Formula  Space group  Case  Method  Remark  Result
H-capped germanium (100)-(2×1) surface, one H on each atom of the dimers  -  reaction PH3 → PH2* + H*, 1.28 nm² cell, gas at 10 Pa  transition-state theory on ωB97M-V//r2SCAN+rVV10  r2SCAN+rVV10 missed its lab check on sticking probabilities  Arrhenius activation energy of the reaction from the adsorbed state (250 °C) 1.66 eV; log10 of the rate constant of the reaction from the adsorbed state in s⁻¹ (250 °C) -4.4; log10 of the reverse rate constant in s⁻¹ (250 °C) -2.3; log10 of the forward rate per site in s⁻¹, ignoring the reverse reaction (250 °C) -12.2
the gas-phase dissociation InMe2Et⁻ → InMeEt + CH3⁻  -  -  ωB97M-V//ωB97X-D3(BJ)  not checked against measurements  dissociation energy at 0 K 2.90 eV
polar orthorhombic (Pca21) Hf0.5Zr0.5O2 with Sn on 6.25% of the cation sites  -  stress-free, one quasi-random Hf15Zr15Sn2O64 cell, uniform polarization reversal with the polar and spacer layers swapping roles  GGA-PBEsol  the same calculation in r2SCAN+rVV10 missed its lab check; another path to the same state is lower; real films switch at far lower fields  intrinsic coercive field from the path's steepest slope (forward) 13.3 MV/cm; intrinsic coercive field from the path's steepest slope (backward) 13.7 MV/cm
Ir(111) (clean surface)  -  Ru atom (in C10H8Ru; bonded to 10 C, and to 2 Ir of the surface) of reacted RuCp2 (split into C10H8Ru (on Ir) and 2 × H (on Ir)), coverage 0.98 per nm²  PBEsol ΔSCF on r2SCAN+rVV10 geometries  not checked against measurements; other products may be lower; less sure for a transition metal in a compound  core-level Ru 3d5/2 binding-energy shift (relative to Ru bonded to 10 C in gaseous RuCp2, after adding the adsorbate-free surface's work function) 0.57 eV
hexagonal indium nitride  P6₃mc, #186  Si_In at the (0001) I1 stacking fault, charge +1  HSE06 on r2SCAN geometries  not checked against measurements  segregation energy (on the site nearest the fault plane, negative if bound, from the side of the polar fault on which the guest's energy is lower) 0.036 eV; segregation energy (on the lowest site near the fault, negative if bound, from the side of the polar fault on which the guest's energy is lower) -0.002 eV
a-In–Ga–Zn–O with cation ratio In:Ga:Zn = 2:1:3  -  In atom (bonded to 6 O; 2.56 Å from the defect) at interstitial H (charge +1; as a hydroxyl; nearest metals In at 2.3 Å, Zn at 2.5 Å, In at 2.6 Å, Zn at 3.0 Å and In at 3.1 Å)  LAK on r2SCAN geometries  such values missed their lab check, which had only other elements; a learned potential made the glass  quadrupole coupling C_Q of ¹¹⁵In -78 MHz
two-atom system of uncharged V and Pd in free space  -  lowest electronic state found, head-on collision, by centre-of-mass energy  scalar-relativistic r2SCAN  not checked against measurements  distance of closest approach (at 1000 eV) 0.598 Å; distance of closest approach (at 3000 eV) 0.4141 Å
antiparallel bilayer of CdI2-type ZnCl2 on H-MoTe2 in AbA CbA stacking  -  sites lettered from the bottom, anions in capitals, strained to a common lattice  HSE06 on r2SCAN+rVV10 geometries  not checked against measurements  valence band maximum relative to the vacuum above (at K) -5.065 eV; share of the valence band maximum on layer 1 from the bottom 100 %; share of the valence band maximum on layer 2 from the bottom 0.00 %; conduction band minimum relative to the vacuum above (at K) -3.538 eV; share of the conduction band minimum on layer 1 from the bottom 100 %; share of the conduction band minimum on layer 2 from the bottom 0.00 %
clean TiN(100)  -  N atom (bonded to 2 C and Si, and to Ti of the surface; one of 2 alike) of intact adsorbed SiH(NMe2)3, coverage 0.86 per nm²  r2SCAN ΔSCF on r2SCAN+rVV10 geometries  not checked against measurements; the hole is probably overscreened in this small cell  core-level N 1s binding-energy shift (relative to N bonded to 2 C and Si in gaseous SiH(NMe2)3, after adding the adsorbate-free surface's work function) -1.49 eV; final-state (screening) part of the N 1s shift (relative to N bonded to 2 C and Si in gaseous SiH(NMe2)3, after adding the adsorbate-free surface's work function) -2.19 eV
cubic aluminum  Fm3̄m, #225  F interstitial at the (111) coherent twin boundary, relative to its lowest site in the bulk  r2SCAN (VASP)  not checked against measurements  site energy (0.0 Å from the fault's middle, beside 3 Al) 0.169 eV; site energy (1.7 Å from the fault's middle, beside 4 Al) -0.024 eV; site energy (2.9 Å from the fault's middle, beside 4 Al) -0.012 eV; site energy (4.1 Å from the fault's middle, beside 4 Al) -0.018 eV
clean Pt(111) surface after uptake of 15.0 Br atoms/nm²  -  removal of one surface atom as PtBr4(g), 0.80 nm² cell  rev-vdW-DF2//r2SCAN+rVV10  not checked against measurements; a rebuilt layer, which a real surface needn't reach; an upper bound  removal energy (at the easiest site found, with any ligands taken from the surface) 2.81 eV
gaseous PtCl4  -  name: platinum tetrachloride  CCSD(T)//ωB97X-D3(BJ)  not checked against measurements; a ground state's spin is unsure  adiabatic ionization energy (the cation is rearranged) 10.44 eV
a free-standing (-111) film of 6 cation layers cut from monoclinic (P21/c) Hf0.5Zr0.5O2  -  Hf and Zr in alternate planes, bare, doped with 2 Gd for Hf and 1 O vacancy per 44 Å² cell, dopants in the outermost cation layer  one-shot HSE06 on r2SCAN+rVV10 orbitals and geometries  the same calculation in r2SCAN+rVV10 missed its lab check  segregation energy from the film's middle (negative if favorable) -1.122 eV per Gd
wurtzite ZnO  P63mc  vacancy of Zn next to interstitial H, charge +1, spin 1, about Cs symmetry, nucleus: O with 3 Zn at 1.93 Å and 1 H at 2.20 Å, 3.34 Å from the atom with the most spin  HSE06 hybrid DFT  -  net p spin on the atom (in its PAW sphere) 0.055 electrons
4H-silicon carbide  -  vacancy–F defect pair (v_Si–F_C), 4H polytype, charge +1, spin 1, on the hexagonal site of Si and the quasi-cubic site of C, about Cs symmetry, nucleus: Si with 4 C at 1.83 to 1.90 Å, 1.83 Å from the atom with the most spin, mean of 2 alike, the higher in isotropic coupling's size of 2 such  r2SCAN on HSE06 geometries  -  net spin on the atom (in its Voronoi cell) 0.008 electrons
charge-compensated Mo-doped polar orthorhombic ZrO₂ (Pca2_1) with Mo on 12.5% and vacancies on 6.25% of the cation sites  -  stress-free, one quasi-random Zr26Mo4O64 cell, single domain, axis 1 the long one and 3 along the polarization as counted from fluorite  r2SCAN+rVV10  not checked against measurements  elastic constant C11 227 GPa; elastic constant C22 300 GPa; elastic constant C33 316 GPa; elastic constant C23 104 GPa; elastic constant C13 70 GPa; elastic constant C12 93 GPa
substitution of C₂H₄N₄ for H₂O in aqueous [Co(H₂O)₆]²⁺ to form [Co(C₂H₄N₄)(H₂O)₅]²⁺  -  ligand, in any protonation state: 3-amino-1,2,4-triazole  r2SCAN-D4/SMD//B3LYP-D4 with 12 explicit outer waters  the same calculation in ωB97M-V/SMD missed its lab check; the method's mean absolute error on like measurements is 1.9 log units  log10 of the binding constant at 25 °C 4.5
tetragonal B₂GaRh₅Sc₂  P4/mbm, #127  r2SCAN structure  LAK  -  mean Fermi velocity 3.91 ×10⁵ m/s
gas-phase reaction MoOI3 → MoI3 + O  -  -  a collision-limit estimate on PBE0-D3(BJ) with Lindemann falloff  not checked against measurements  log10 of an upper bound on the rate constant in s⁻¹ (300 °C, in 100 Pa of N2) -35.8
hydroxylated m-HfO₂(1̄11) with 2.3 terminal and 2.3 bridging OH groups per nm²  -  band of the O-H stretch of OH bonded to Hf (one mode per cell) at the reacting site after the step (O)2HfCl2* + H2O → (O)2HfCl(OH)* + HCl (earlier: HfCl4 binds at O-H and loses Cl as HCl, then the grafted group loses Cl as HCl to another O-H), 1.3 nm² cell  r2SCAN+rVV10  such values missed their lab check in r2SCAN+rVV10; the product may have lower forms  harmonic wavenumber 3809 cm-1; anharmonic wavenumber (Morse estimate) 3623 cm-1; harmonic wavenumber with D in place of H 2772 cm-1
free-standing (011) slab of polar orthorhombic (Pca21) Hf₀.₅Zr₀.₅O₂ with 8 cation layers  -  polar axis c, Hf and Zr in alternate planes, with 2 × (OH⁻ added on the positive face and H⁺ added on the negative face) per 37 Å² cell  one-shot HSE06 on r2SCAN+rVV10 orbitals and geometries  not checked against measurements  energy of the crystal that it was cut from relative to the bulk monoclinic (P21/c) phase 66.1 meV per cation
interstitial H in loosely packed, low-density amorphous InGaZnO₄ (4.75 g/cm³)  -  168-atom sample no. 1  r2SCAN + transition-state theory  a learned potential made the glass; the activation energy is too high, to judge by measurements  log10 of the defect's diffusivity in cm²/s (at 100 °C, Fermi level at the conduction band minimum, with trapping at charge -1) -15.8; log10 of the defect's diffusivity in cm²/s (at 200 °C, Fermi level at the conduction band minimum, with trapping at charge -1) -12.9; log10 of the defect's diffusivity in cm²/s (at 300 °C, Fermi level at the conduction band minimum, with trapping at charge -1) -11.0; log10 of the defect's diffusivity in cm²/s (at 400 °C, Fermi level at the conduction band minimum, with trapping at charge -1) -9.7
rutile-phase TiO₂ with 3 gallium substituted for titanium and 1 interstitial gallium for every 12 formula units  -  lowest arrangement found, stress-free, space group P1, the ideal rutile cell's axes a ≤ b  PBEsol on r2SCAN+rVV10 geometries  not checked against measurements; the rutile cell can't hold a distortion that may lower it  mean Born effective charge of Ti along a 5.37 e; mean Born effective charge of Ti along b 5.40 e; mean Born effective charge of Ti along c 6.61 e; mean Born effective charge of Ga along a 3.44 e; mean Born effective charge of Ga along b 3.63 e; mean Born effective charge of Ga along c 3.90 e
α-cristobalite SiO2(101) with 4.9 OCH3 per nm²  -  recoil ejection of CH3 from the surface, kick along the outward normal to the group CH3 as a whole, which has 1 C-O bond to the surface and whose C lies 1.02 Å below the highest atom, 1.63 nm² cell at 0 K  RPBE on r2SCAN geometries  not checked against measurements  frozen-atom removal energy (to take neutral CH3 far away with every atom frozen) 4.36 eV